According to r2SCAN, BaSrSeS in R3m has a powder SHG coefficient of 0.50 pm/V, a maximum SHG coefficient d for parallel pump and harmonic polarizations of 0.99 pm/V and a Miller's rule coefficient Δ of 0.011 pm/V. At the r2SCAN level, Ge3N4 (germanium(IV) nitride) in I-43d (remark: signs depend on the cell's orientation) shows a linear electrooptic coefficient r41 (ionic term) of -0.06 pm/V. At the r2SCAN+rVV10 level, HfGeTe4 in Cmc21 shows a root-mean-square displacement of Hf along one axis at 0 K of 0.033 Å, a root-mean-square displacement of Ge along one axis at 0 K of 0.043 Å and a root-mean-square displacement of Te along one axis at 0 K of 0.040 Å. According to r2SCAN+rVV10, Ga2Te2S in Cc (temperature: 600 K) has a κL along a of 1.8 W/mK, a κph ∥ b of 1.7 W/mK and a κ_lat (c axis) of 2.4 W/mK.